Relaxed structures from a DFT study of an ordered monolayer of the alcohol C10H5F17O (R-OH → RO* + H*, R = 1H,1H,2H,2H-perfluorodecyl, H* on a surface anion) on bare hexagonal La2O3(0001)

They can include metastable forms, forms that only their symmetry keeps from distorting, and reference structures, such as a clean host or a free molecule. Many lattices were held, and may come from another functional. Learned potentials proposed many of the starting structures, and made any amorphous part.

A slab (20 C, 34 F, 10 H, 16 La and 26 O atoms), relaxed in rev-vdW-DF2 with the first 20 atoms held:
106
Lattice="-7.8573 0 0 0 -6.8046 0 0 0 42" pbc="T T F"
O -5.894 -5.671 1
O -1.966 -5.671 1
O -3.93 -2.268 1
O -0.001 -2.268 1
La -3.93 -4.537 1.603
La -0.001 -4.537 1.603
La -5.894 -1.135 1.603
La -1.965 -1.135 1.603
O -5.895 -3.402 3.106
O -1.966 -3.402 3.106
O -3.931 0 3.106
O -0.002 0 3.106
La -5.898 -5.674 4.585
La -1.969 -5.674 4.585
La -3.933 -2.271 4.585
La -0.005 -2.271 4.585
O -3.933 -4.539 5.241
O -0.004 -4.539 5.241
O -5.897 -1.137 5.241
O -1.969 -1.137 5.241
O -1.983 -5.646 7.023
O -7.727 -2.337 7.12
O -4.061 -2.298 7.092
O -5.873 -5.64 7.176
La -3.857 -4.514 7.711
La -1.967 -1.188 7.711
La -0.061 -4.589 7.761
La -5.922 -1.061 7.77
O -1.922 -3.218 9.192
O -0.382 -0.159 9.199
O -3.319 -0.351 9.472
O -4.236 -4.471 10.069
O -7.4 -4.355 10.153
O -5.89 -1.374 10.251
La -1.948 -5.581 10.604
La -0.148 -2.181 10.667
La -3.882 -2.301 10.872
La -5.834 -5.735 11.106
O -1.924 -3.379 12.122
O -0.232 -0.01 12.091
O -3.612 -6.721 12.219
O -5.429 -3.67 12.477
H -7.443 -3.582 13.047
H -1.897 -3.538 13.085
H -0.325 -0.056 13.062
H -6.536 -2.04 13.158
C -6.439 -3.149 13.29
C -3.223 -6.435 13.552
H -2.158 -6.113 13.596
H -3.117 -1.772 13.85
H -3.815 -5.599 13.972
C -3.402 -0.879 14.431
F -6.306 -5.756 14.597
H -4.459 -0.977 14.722
C -6.197 -3.354 14.795
H -5.114 -3.306 14.976
F -0.24 -4.691 15.349
F -1.2 -1.059 15.325
C -6.715 -4.658 15.359
H -6.679 -2.554 15.379
C -2.54 -0.879 15.675
F -2.736 -3.21 15.982
F -2.617 -6.482 16.335
F -4.837 -4.982 16.73
C -2.937 -2.027 16.656
C -6.199 -4.854 16.823
F -4.279 -1.888 16.9
F -6.531 -0.401 16.984
F -6.487 -3.699 17.497
C -6.743 -6.044 17.677
F -0.225 -5.872 17.849
F -0.876 -2.275 17.803
C -2.211 -2.104 18.037
F -2.482 -4.454 18.337
F -2.403 -0.921 18.684
F -4.723 -6.381 18.91
C -2.715 -3.27 18.969
C -6.056 -6.156 19.097
F -4.059 -3.121 19.158
F -6.42 -1.682 19.399
F -6.222 -4.966 19.743
C -6.609 -0.486 20.027
F -0.694 -3.497 20.206
F -0.087 -0.281 20.212
C -2.035 -3.318 20.384
F -2.361 -5.664 20.707
F -2.252 -2.128 21.01
C -2.566 -4.464 21.322
F -4.584 -0.753 21.276
C -5.924 -0.555 21.445
F -3.907 -4.287 21.512
F -6.219 -2.902 21.779
F -6.119 -6.174 22.09
C -6.465 -1.698 22.369
F -7.811 -1.544 22.534
F -0.554 -4.75 22.582
C -1.89 -4.519 22.734
F -2.284 -0.054 23.144
F -2.068 -3.329 23.375
C -2.443 -5.633 23.684
F -4.501 -1.886 23.754
C -5.843 -1.749 23.804
F -3.753 -5.437 23.956
F -6.362 -2.822 24.447
F -6.149 -0.637 24.506
F -1.75 -5.579 24.845

A slab (20 C, 34 F, 10 H, 16 La and 26 O atoms), relaxed in rev-vdW-DF2 with the first 20 atoms held:
106
Lattice="-7.8573 0 0 0 -6.8046 0 0 0 42" pbc="T T F"
O -5.894 -5.671 1
O -1.966 -5.671 1
O -3.93 -2.268 1
O -0.001 -2.268 1
La -3.93 -4.537 1.603
La -0.001 -4.537 1.603
La -5.894 -1.135 1.603
La -1.965 -1.135 1.603
O -5.895 -3.402 3.106
O -1.966 -3.402 3.106
O -3.931 0 3.106
O -0.002 0 3.106
La -5.898 -5.674 4.585
La -1.969 -5.674 4.585
La -3.933 -2.271 4.585
La -0.005 -2.271 4.585
O -3.933 -4.539 5.241
O -0.004 -4.539 5.241
O -5.897 -1.137 5.241
O -1.969 -1.137 5.241
O -2.028 -5.636 6.999
O -7.786 -2.237 7.006
O -5.885 -5.726 7.142
O -3.972 -2.33 7.151
La -3.938 -4.582 7.733
La -0.06 -4.521 7.717
La -5.894 -1.157 7.746
La -1.92 -1.125 7.705
O -6.367 -3.616 9.342
O -1.568 -3.18 9.308
O -3.482 -0.255 9.303
O -0.448 -6.631 9.353
O -3.9 -4.376 10.233
O -5.939 -0.906 10.338
La -7.778 -2.279 10.702
La -3.984 -2.119 10.729
La -2.111 -5.748 10.75
La -5.875 -5.439 10.851
O -1.892 -1.337 11.909
O -0.21 -4.672 11.951
O -5.713 -3.018 12.246
O -4.073 -6.201 12.405
H -0.238 -4.671 12.927
H -1.983 -1.124 12.855
H -4.54 -1.113 13.492
C -4.644 -0.006 13.519
H -5.756 -6.64 13.559
C -5.706 -3.4 13.59
H -5.879 -4.492 13.703
H -7.733 -2.653 13.764
H -4.721 -3.204 14.067
F -1.819 -6.303 14.297
C -6.816 -2.676 14.382
H -6.556 -1.63 14.606
C -4.118 -6.331 14.897
H -4.079 -5.233 14.941
F -2.674 -1.421 15.001
C -2.738 -0.049 15.2
F -7.379 -4.724 15.459
H -4.802 -6.676 15.691
C -7.25 -3.353 15.663
F -0.638 -2.893 16.022
F -5.029 -3.49 16.505
F -0.781 -0.109 16.513
C -2.097 -6.553 16.601
F -2.177 -5.199 16.8
C -6.304 -3.138 16.88
F -6.3 -1.797 17.165
F -2.64 -1.805 17.679
F -6.386 -5.266 17.912
C -2.705 -0.457 17.86
F -4.023 -0.093 17.962
C -6.677 -3.953 18.164
F -0.159 -3.832 18.392
F -0.636 -0.125 19.046
F -4.581 -3.491 19.189
C -1.989 -0.07 19.22
F -2.347 -5.593 19.525
C -5.92 -3.502 19.461
F -6.327 -2.237 19.772
F -1.913 -2.264 20.156
F -5.726 -5.684 20.409
C -2.34 -1 20.44
F -3.697 -1.007 20.601
C -6.179 -4.431 20.703
F -7.526 -4.48 20.924
F -0.316 -0.534 21.627
F -4.126 -3.947 21.802
C -1.673 -0.556 21.798
C -5.476 -3.955 22.023
F -2.103 -6.104 22.113
F -5.889 -2.689 22.319
F -1.604 -2.768 22.722
F -5.405 -6.144 22.993
C -1.982 -1.49 23.017
C -5.764 -4.857 23.27
F -3.325 -1.463 23.266
F -7.1 -4.817 23.549
F -7.774 -1.194 24.226
F -3.667 -4.524 24.405
C -1.258 -1.101 24.352
C -5.005 -4.438 24.573
F -1.58 -6.652 24.738
F -5.323 -3.178 24.941
F -1.661 -1.967 25.311
F -5.372 -5.285 25.561

A slab (20 C, 34 F, 10 H, 16 La and 26 O atoms), relaxed in rev-vdW-DF2 with the first 20 atoms held:
106
Lattice="-7.8573 0 0 0 -6.8046 0 0 0 42" pbc="T T F"
O -5.894 -5.671 1
O -1.966 -5.671 1
O -3.93 -2.268 1
O -0.001 -2.268 1
La -3.93 -4.537 1.603
La -0.001 -4.537 1.603
La -5.894 -1.135 1.603
La -1.965 -1.135 1.603
O -5.895 -3.402 3.106
O -1.966 -3.402 3.106
O -3.931 0 3.106
O -0.002 0 3.106
La -5.898 -5.674 4.585
La -1.969 -5.674 4.585
La -3.933 -2.271 4.585
La -0.005 -2.271 4.585
O -3.933 -4.539 5.241
O -0.004 -4.539 5.241
O -5.897 -1.137 5.241
O -1.969 -1.137 5.241
O -1.975 -5.639 7.014
O -7.72 -2.324 7.137
O -4.066 -2.316 7.09
O -5.885 -5.644 7.17
La -3.862 -4.54 7.716
La -1.982 -1.185 7.699
La -0.06 -4.572 7.756
La -5.893 -1.059 7.78
O -1.934 -3.216 9.186
O -0.453 -0.146 9.243
O -3.417 -0.302 9.363
O -4.26 -4.459 10.084
O -7.372 -4.323 10.148
O -5.928 -1.344 10.288
La -1.969 -5.576 10.583
La -0.183 -2.161 10.67
La -3.905 -2.284 10.854
La -5.845 -5.708 11.132
O -0.242 -6.738 12.112
O -1.941 -3.382 12.09
O -3.544 -0.047 12.129
O -5.354 -3.644 12.593
H -6.685 -2.076 12.949
H -7.403 -3.727 12.981
H -0.335 -6.652 13.08
H -2.025 -3.502 13.054
C -6.483 -3.143 13.243
C -3.375 -6.525 13.495
H -2.667 -5.675 13.622
H -4.329 -6.177 13.931
H -3.448 -1.815 14.086
H -1.801 -1.127 14.106
C -2.86 -0.911 14.326
F -6.805 -5.433 14.837
C -6.456 -3.051 14.782
H -7.429 -2.646 15.109
H -5.684 -2.346 15.125
F -4.858 -4.623 15.538
C -6.205 -4.359 15.503
C -3.046 -0.628 15.801
F -2.498 -6.213 16.14
F -4.406 -0.559 16.053
F -2.777 -2.934 16.266
F -1.073 -1.574 16.704
C -2.439 -1.7 16.76
F -0.272 -4.416 16.886
C -6.763 -4.346 16.971
F -6.622 -6.676 17.38
F -6.423 -3.136 17.515
C -6.26 -5.477 17.931
F -4.901 -5.392 18.008
F -4.258 -1.754 18.287
C -2.903 -1.603 18.256
F -2.584 -3.912 18.735
F -2.576 -0.357 18.709
C -2.291 -2.674 19.227
F -0.937 -2.507 19.254
F -0.317 -5.573 19.355
C -6.819 -5.42 19.402
F -6.54 -0.944 19.849
F -6.52 -4.198 19.929
C -6.229 -6.523 20.359
F -4.872 -6.382 20.396
F -4.193 -2.714 20.679
C -2.835 -2.58 20.702
F -2.616 -4.904 21.202
F -2.51 -1.349 21.192
C -2.273 -3.672 21.68
F -0.911 -3.568 21.713
F -0.255 -6.595 21.834
C -6.753 -6.458 21.841
F -6.551 -1.984 22.329
F -6.428 -5.242 22.369
C -6.164 -0.758 22.784
F -4.801 -0.682 22.774
F -4.159 -3.702 23.154
C -2.802 -3.562 23.152
F -2.539 -5.886 23.732
F -2.475 -2.339 23.661
C -2.234 -4.636 24.139
F -0.892 -4.523 24.26
C -6.603 -0.661 24.283
F -0.088 -0.732 24.407
F -6.166 -6.319 24.846
F -6.052 -1.704 24.948
F -2.794 -4.43 25.353

A slab (20 C, 34 F, 10 H, 16 La and 26 O atoms), relaxed in rev-vdW-DF2 with the first 20 atoms held:
106
Lattice="-7.8573 0 0 0 -6.8046 0 0 0 42" pbc="T T F"
O -5.894 -5.671 1
O -1.966 -5.671 1
O -3.93 -2.268 1
O -0.001 -2.268 1
La -3.93 -4.537 1.603
La -0.001 -4.537 1.603
La -5.894 -1.135 1.603
La -1.965 -1.135 1.603
O -5.895 -3.402 3.106
O -1.966 -3.402 3.106
O -3.931 0 3.106
O -0.002 0 3.106
La -5.898 -5.674 4.585
La -1.969 -5.674 4.585
La -3.933 -2.271 4.585
La -0.005 -2.271 4.585
O -3.933 -4.539 5.241
O -0.004 -4.539 5.241
O -5.897 -1.137 5.241
O -1.969 -1.137 5.241
O -2.017 -5.627 7.015
O -7.784 -2.235 6.988
O -5.88 -5.722 7.131
O -3.986 -2.321 7.145
La -3.943 -4.573 7.722
La -0.029 -4.504 7.713
La -1.924 -1.138 7.688
La -5.911 -1.145 7.764
O -0.414 -6.708 9.269
O -6.318 -3.525 9.347
O -1.521 -3.231 9.297
O -3.529 -0.236 9.274
O -3.87 -4.346 10.224
O -5.953 -0.859 10.523
La -2.046 -5.709 10.607
La -7.777 -2.272 10.745
La -4.02 -2.103 10.721
La -5.792 -5.401 10.939
O -1.962 -1.252 11.81
O -0.196 -4.626 11.88
O -5.647 -3.162 12.312
O -4.021 -6.136 12.521
H -2.078 -1.077 12.763
H -0.141 -4.561 12.853
H -3.235 -4.304 13.128
H -2.11 -5.683 13.255
C -3.189 -5.396 13.365
H -5.051 -1.062 13.547
C -5.829 -3.107 13.701
F -0.024 -1.3 13.708
H -6.842 -3.46 14
H -5.126 -3.778 14.217
C -5.599 -1.686 14.279
F -6.722 -6.37 14.423
C -6.867 -0.938 14.601
C -3.502 -5.584 14.865
H -4.583 -5.479 15.033
H -3.21 -6.594 15.196
H -4.981 -1.738 15.185
F -3.019 -3.274 15.34
F -1.405 -4.757 15.644
C -2.772 -4.584 15.743
C -7.458 -1.171 16.034
F -0.932 -0.857 16.038
F -7.335 -2.508 16.315
F -7.077 -5.832 16.976
F -5.396 -0.484 17.006
C -3.202 -4.696 17.243
C -6.753 -0.337 17.16
F -4.562 -4.5 17.277
F -2.928 -5.978 17.641
F -2.927 -2.432 17.924
F -1.2 -3.814 18.182
C -2.557 -3.703 18.27
C -7.114 -0.749 18.631
F -0.616 -0.738 18.752
F -6.648 -2.012 18.851
F -6.929 -5.327 19.49
F -5.135 -6.646 19.576
C -6.493 -6.599 19.719
C -2.983 -3.957 19.766
F -4.344 -3.867 19.843
F -2.591 -5.217 20.113
F -2.793 -1.692 20.5
F -1.012 -3.014 20.722
C -2.373 -2.954 20.811
C -6.848 -0.16 21.203
F -0.347 -0.089 21.352
F -6.432 -1.435 21.456
F -6.586 -4.732 22.031
F -4.836 -6.104 22.161
C -6.195 -6.018 22.268
C -2.783 -3.252 22.301
F -4.143 -3.177 22.397
F -2.377 -4.515 22.629
F -2.588 -1.001 23.087
F -0.812 -2.328 23.295
C -2.176 -2.272 23.359
C -6.554 -6.336 23.758
F -0.021 -6.188 23.981
F -6.184 -0.785 24.093
F -5.883 -5.461 24.543
C -2.574 -2.581 24.842
F -3.913 -2.554 25.007
F -2.106 -3.787 25.228
F -2.022 -1.63 25.63

A slab (20 C, 34 F, 10 H, 20 La and 32 O atoms), relaxed in rev-vdW-DF2 with the first 25 atoms held:
116
Lattice="-9.8216 3.4023 0 0 -6.8046 0 0 0 42" pbc="T T F"
O -1.966 -5.671 1
O -7.859 -2.269 1
O -3.93 -2.269 1
O -0.001 -2.269 1
O -5.894 1.134 1
La -3.93 -4.537 1.603
La -0.001 -4.537 1.603
La -5.894 -1.135 1.603
La -1.965 -1.135 1.603
La -7.858 2.267 1.603
O -5.895 -3.402 3.106
O -1.966 -3.402 3.106
O -7.859 0 3.106
O -3.931 0 3.106
O -0.002 0 3.106
La -1.969 -5.674 4.585
La -7.862 -2.271 4.585
La -3.933 -2.271 4.585
La -0.005 -2.271 4.585
La -5.898 1.131 4.585
O -3.933 -4.539 5.241
O -0.004 -4.539 5.241
O -5.897 -1.137 5.241
O -1.968 -1.137 5.241
O -7.861 2.265 5.241
O -1.919 -5.716 6.977
O -7.835 -2.237 7.031
O -5.925 1.084 6.983
O -0.044 -2.24 7.09
O -3.939 -2.238 7.218
La -3.916 -4.609 7.717
La -0.005 -4.539 7.747
La -5.946 -1.098 7.72
La -1.967 -1.083 7.695
La -7.825 2.282 7.699
O -5.763 -3.727 9.247
O -8.059 0.224 9.219
O -4.097 0.216 9.203
O -9.436 -3.211 9.343
O -1.991 -4.041 9.357
O -1.931 -1.238 10.16
La -4.021 -2.192 10.503
La -5.84 1.07 10.718
La -9.692 1.251 10.704
O -6.092 -1.261 10.847
La -2.049 -5.812 10.9
La -8.001 -2.452 11.004
O -7.672 2.138 11.554
O -3.976 -4.26 11.776
O -0.071 -4.285 11.843
O -3.758 -0.374 12.257
O -0.292 -0.164 12.344
H -4.05 -4.313 12.746
H -0.129 -4.558 12.78
H -5.528 0.033 13.321
H -0.452 -2.008 13.352
H -4.947 -1.624 13.433
C -4.584 -0.571 13.365
C -0.335 -0.902 13.527
H -8.02 2.284 13.825
F -7.665 -2.149 14.003
H -1.214 -0.625 14.138
F -2.576 -5.182 14.167
C -8.895 2.63 14.403
F -4.712 -4.827 14.666
C -3.927 -0.282 14.73
C -8.618 -2.749 14.841
F -9.736 -1.932 14.761
H -2.993 -0.857 14.831
C -3.615 1.175 14.974
H -9.013 1.989 15.293
H -4.608 -0.615 15.528
F -1.992 -3.3 16.014
F -6.872 -0.63 16.097
C -8.116 -2.652 16.313
C -3.217 -5.326 16.45
F -6.967 -3.393 16.421
F -4.118 -3.137 16.636
F -2.091 -6.06 16.718
C -2.956 -3.827 16.834
F -8.955 -0.466 16.837
C -7.82 -1.224 16.888
F -9.088 -3.231 17.087
F -4.237 1.03 17.246
F -1.097 -1.705 18.109
F -6.888 1.13 18.163
C -2.494 -3.623 18.324
F -6.014 -1.699 18.373
F -3.272 -1.359 18.351
C -7.297 -1.225 18.373
F -1.339 -4.321 18.512
C -2.225 -2.137 18.745
F -3.467 -4.116 19.147
F -8.075 -2.052 19.125
C -7.315 0.189 19.055
F -8.603 0.474 19.405
F -5.111 0.36 19.956
F -2.124 0.407 20.097
C -2.054 -1.96 20.303
F -0.125 -0.543 20.299
C -6.416 0.271 20.342
F -6.874 -4.193 20.479
C -1.422 -0.59 20.712
F -1.272 -2.964 20.796
F -3.29 -2.045 20.878
F -6.581 -0.872 21.074
C -6.752 1.495 21.259
F -4.524 -4.59 21.818
F -7.935 1.262 21.895
C -1.431 -0.285 22.246
C -5.689 1.808 22.361
F -0.762 -5.931 22.451
F -2.691 -0.14 22.706
F -0.819 -1.271 22.938
F -6.166 -4.004 23.145
F -5.466 0.715 23.125

A slab (20 C, 34 F, 10 H, 20 La and 32 O atoms), relaxed in rev-vdW-DF2 with the first 25 atoms held:
116
Lattice="-9.8216 3.4023 0 0 -6.8046 0 0 0 42" pbc="T T F"
O -1.966 -5.671 1
O -7.859 -2.269 1
O -3.93 -2.269 1
O -0.001 -2.269 1
O -5.894 1.134 1
La -3.93 -4.537 1.603
La -0.001 -4.537 1.603
La -5.894 -1.135 1.603
La -1.965 -1.135 1.603
La -7.858 2.267 1.603
O -5.895 -3.402 3.106
O -1.966 -3.402 3.106
O -7.859 0 3.106
O -3.931 0 3.106
O -0.002 0 3.106
La -1.969 -5.674 4.585
La -7.862 -2.271 4.585
La -3.933 -2.271 4.585
La -0.005 -2.271 4.585
La -5.898 1.131 4.585
O -3.933 -4.539 5.241
O -0.004 -4.539 5.241
O -5.897 -1.137 5.241
O -1.968 -1.137 5.241
O -7.861 2.265 5.241
O -0.038 -2.314 6.985
O -5.827 1.078 6.985
O -1.94 -5.624 7.066
O -3.974 -2.243 7.066
O -7.877 -2.241 7.232
La -3.943 -4.523 7.724
La -0.038 -4.485 7.735
La -5.898 -1.099 7.719
La -1.951 -1.131 7.71
La -7.832 2.187 7.709
O -7.943 0.237 9.198
O -5.947 -3.966 9.31
O -2.193 -3.021 9.274
O -3.587 0.192 9.34
O -9.623 2.9 9.349
O -5.884 -1.274 10.202
O -0.226 -4.701 10.396
La -7.935 -2.264 10.533
La -9.663 0.987 10.687
La -3.893 -2.296 10.779
La -5.827 1.02 10.844
La -2.188 -5.774 10.952
O -3.923 -4.422 11.541
O -1.686 -1.339 11.867
O -7.745 2.47 11.852
O -7.889 -0.499 12.289
O -4.181 -0.316 12.374
H -2.049 -1.299 12.772
H -7.854 2.43 12.819
F -0.335 -5.632 13.144
H -9.382 0.434 13.445
C -8.388 -0.087 13.521
H -5.161 1.15 13.499
C -4.494 0.252 13.609
H -5.896 -1.343 13.892
H -7.714 0.659 14
H -3.605 0.662 14.138
H -7.752 -1.952 14.449
C -0.049 -5.342 14.489
C -5.249 -0.723 14.532
F -3.515 -2.379 14.58
C -8.558 -1.215 14.575
F -8.902 2.71 14.718
F -1.296 -0.532 14.763
F -1.103 -4.581 14.935
C -0.141 -6.742 15.178
H -5.882 -0.162 15.237
F -5.867 -3.471 15.446
C -4.368 -1.619 15.365
H -8.477 -0.803 15.595
F -3.576 -0.862 16.211
C -5.191 -2.596 16.269
F -0.806 -2.279 16.639
F -3.398 -4.111 16.684
C -0.112 0.018 16.739
F -6.12 -1.842 16.94
F -8.496 1.548 17.074
F -1.256 -6.218 17.198
F -8.868 -2.645 17.182
C -4.389 -3.426 17.327
F -5.64 1.353 17.271
C -9.781 1.956 17.312
C -5.257 -4.462 18.136
F -3.825 -2.553 18.213
F -6.371 -3.833 18.611
F -1.017 -3.837 18.784
C -0.251 -1.581 18.848
F -3.4 1.05 18.872
F -1.529 -1.179 19.081
F -8.67 -0.105 19.117
F -5.825 -0.324 19.29
C -4.512 -5.127 19.352
C -0.099 -3.042 19.41
F -9.214 2.651 19.514
F -4.132 -4.15 20.226
C -5.378 0.636 20.151
F -6.452 1.289 20.687
F -3.581 -0.799 20.794
F -1.23 -5.408 20.974
C -0.319 -3.175 20.957
F -8.877 -1.804 21.231
F -1.548 -2.683 21.283
C -4.62 -0.088 21.315
F -5.995 -2.065 21.354
C -0.251 -4.641 21.505
F -9.184 0.948 21.609
C -5.488 -1.094 22.144
F -4.133 0.841 22.189
F -0.415 -4.6 22.845
F -6.501 -0.462 22.773
F -4.692 -1.668 23.075

A slab (20 C, 34 F, 10 H, 20 La and 32 O atoms), relaxed in rev-vdW-DF2 with the first 25 atoms held:
116
Lattice="-9.8216 3.4023 0 0 -6.8046 0 0 0 42" pbc="T T F"
O -1.966 -5.671 1
O -7.859 -2.269 1
O -3.93 -2.269 1
O -0.001 -2.269 1
O -5.894 1.134 1
La -3.93 -4.537 1.603
La -0.001 -4.537 1.603
La -5.894 -1.135 1.603
La -1.965 -1.135 1.603
La -7.858 2.267 1.603
O -5.895 -3.402 3.106
O -1.966 -3.402 3.106
O -7.859 0 3.106
O -3.931 0 3.106
O -0.002 0 3.106
La -1.969 -5.674 4.585
La -7.862 -2.271 4.585
La -3.933 -2.271 4.585
La -0.005 -2.271 4.585
La -5.898 1.131 4.585
O -3.933 -4.539 5.241
O -0.004 -4.539 5.241
O -5.897 -1.137 5.241
O -1.968 -1.137 5.241
O -7.861 2.265 5.241
O -1.951 -5.608 7.04
O -0.041 -2.302 6.975
O -5.845 1.066 6.993
O -7.871 -2.25 7.147
O -3.955 -2.259 7.116
La -3.968 -4.548 7.737
La -0.02 -4.495 7.673
La -5.903 -1.122 7.718
La -1.937 -1.096 7.722
La -7.844 2.204 7.709
O -8.101 0.137 9.164
O -6.002 -3.97 9.274
O -3.526 0.213 9.318
O -9.684 3.09 9.289
O -2.036 -3.02 9.38
O -5.848 -1.212 10.172
La -7.94 -2.169 10.577
La -9.711 1.046 10.675
La -3.854 -2.199 10.809
La -5.851 1.068 10.91
La -2.197 -5.689 10.988
O -0.195 -4.644 11.046
O -3.976 -4.326 11.537
O -7.802 2.51 11.79
O -1.62 -1.182 11.93
O -7.614 -0.368 12.276
O -4.19 -0.254 12.35
H -7.852 2.514 12.764
H -1.865 -1.294 12.869
H -9.169 0.714 13.201
H -9.591 -1.822 13.313
C -8.356 -0.035 13.409
C -4.055 0.292 13.634
H -4.603 1.257 13.716
H -2.992 0.564 13.872
C -9.112 -1.202 14.089
F -7.27 -2.726 14.209
H -7.727 0.467 14.175
H -5.379 -1.27 14.307
F -2.887 -2.306 14.419
H -0.087 -4.189 14.731
C -4.589 -0.639 14.741
F -9.614 2.816 14.849
C -8.235 -2.058 14.964
C -3.547 -1.528 15.377
H -5.041 -0.05 15.553
F -4.956 -3.385 15.747
C -9.019 -3.148 15.768
F -7.552 -1.273 15.871
F -2.565 -0.781 15.999
F -7.294 2.04 15.994
C -4.163 -2.499 16.433
F -0.18 -5.917 16.471
F -2.279 -3.968 16.548
C -8.167 2.78 16.75
F -9.565 0.863 16.834
C -3.187 -3.32 17.342
F -4.953 -1.745 17.257
F -4.388 1.434 17.393
F -7.458 -3.196 17.565
C -8.972 1.782 17.657
F -7.035 0.439 18.084
C -3.916 -4.398 18.232
F -2.525 -2.446 18.152
F -0.115 -0.94 18.333
F -2.054 -5.799 18.669
F -9.444 -0.923 18.742
C -8.077 1.043 18.725
F -4.969 -3.804 18.862
C -3.026 -5.101 19.321
F -4.545 -0.141 19.491
C -8.829 -0.037 19.58
F -7.588 1.98 19.587
F -7.044 -1.612 19.801
F -2.445 -4.157 20.117
F -9.775 0.598 20.332
C -3.827 0.727 20.262
C -7.904 -0.858 20.543
F -2.057 -0.868 20.531
F -9.416 -2.708 20.801
F -4.687 1.472 21.016
C -2.948 -0.12 21.242
F -7.185 0 21.325
F -4.394 -2.042 21.405
C -8.656 -1.837 21.503
C -3.744 -1.12 22.15
F -2.267 0.726 22.068
F -7.734 -2.536 22.202
F -9.441 -1.167 22.372
F -2.856 -1.759 22.945
F -4.637 -0.475 22.929

A slab (20 C, 34 F, 10 H, 20 La and 32 O atoms), relaxed in rev-vdW-DF2 with the first 25 atoms held:
116
Lattice="-9.8216 3.4023 0 0 -6.8046 0 0 0 42" pbc="T T F"
O -1.966 -5.671 1
O -7.859 -2.269 1
O -3.93 -2.269 1
O -0.001 -2.269 1
O -5.894 1.134 1
La -3.93 -4.537 1.603
La -0.001 -4.537 1.603
La -5.894 -1.135 1.603
La -1.965 -1.135 1.603
La -7.858 2.267 1.603
O -5.895 -3.402 3.106
O -1.966 -3.402 3.106
O -7.859 0 3.106
O -3.931 0 3.106
O -0.002 0 3.106
La -1.969 -5.674 4.585
La -7.862 -2.271 4.585
La -3.933 -2.271 4.585
La -0.005 -2.271 4.585
La -5.898 1.131 4.585
O -3.933 -4.539 5.241
O -0.004 -4.539 5.241
O -5.897 -1.137 5.241
O -1.968 -1.137 5.241
O -7.861 2.265 5.241
O -5.88 1.046 6.941
O -1.879 -5.691 7.053
O -3.965 -2.209 7.114
O -0.054 -2.197 7.131
O -7.912 -2.278 7.178
La -3.949 -4.552 7.721
La -0.01 -4.447 7.734
La -2.036 -1.098 7.735
La -7.73 2.185 7.672
La -5.94 -1.129 7.772
O -7.812 0.237 9.124
O -5.965 -3.908 9.18
O -2.281 -3.595 9.291
O -3.776 0.375 9.265
O -9.693 -1.677 10.14
O -1.387 -0.988 10.207
O -5.669 -1.316 10.268
La -3.564 -2.088 10.737
La -5.931 1.016 10.73
La -2.094 -5.556 10.767
La -7.596 -2.409 10.833
La -9.595 0.77 10.795
O -7.941 2.229 11.335
O -4.398 -4.115 11.799
O -3.64 -0.121 12.214
O -1.557 -3.468 12.312
O -7.75 -0.47 12.305
H -4.152 -4.378 12.706
H -3.681 -0.107 13.186
H -1.537 -1.714 13.449
C -1.888 -2.775 13.482
C -7.43 0.116 13.531
H -6.416 0.594 13.52
H -2.992 -2.717 13.627
F -7.128 -3.019 13.691
H -8.122 0.948 13.786
F -5.367 -1.676 13.867
F -0.834 -5.706 14.466
C -6.536 -2.057 14.508
F -2.958 -5.087 14.563
H -0.193 -3.327 14.73
C -7.451 -0.874 14.71
C -1.291 -3.36 14.768
H -8.462 -1.283 14.849
C -1.697 -4.794 15.059
F -5.131 -3.756 15.372
H -1.608 -2.728 15.613
H -7.161 -0.351 15.635
C -6.031 -2.808 15.777
F -7.552 2.176 16.003
F -3.069 -0.253 16.421
C -1.742 -5.067 16.597
F -5.377 -1.89 16.562
C -7.098 -3.518 16.664
F -0.881 -0.474 16.713
F -8.149 -2.671 16.861
F -0.55 -4.64 17.13
F -2.74 -4.28 17.102
C -1.976 0.261 17.068
F -5.261 -4.36 17.947
C -6.55 -3.943 18.075
F -7.028 0.526 18.159
F -1.524 -2.192 18.6
C -2.219 0.113 18.615
F -8.695 1.939 18.565
F -3.692 -1.748 18.735
C -7.364 1.711 18.757
F -6.585 -2.847 18.889
F -3.337 0.82 18.94
C -2.449 -1.349 19.136
F -1.139 -6.167 19.273
C -7.092 1.598 20.3
F -2.853 -3.791 20.435
F -8.699 -0.175 20.407
F -6.543 -0.703 20.545
F -5.76 1.792 20.529
C -2.361 -1.465 20.706
C -7.486 0.211 20.907
F -7.797 2.58 20.935
F -1.044 -1.528 21.06
C -3.099 -2.73 21.26
F -4.437 -2.478 21.278
F -2.915 -0.361 21.285
C -7.578 0.186 22.468
F -1.443 -3.705 22.702
C -2.677 -3.16 22.702
F -7.758 -1.094 22.866
F -8.613 0.925 22.913
F -6.432 0.657 23.011
F -3.555 -4.085 23.152
F -2.693 -2.097 23.539
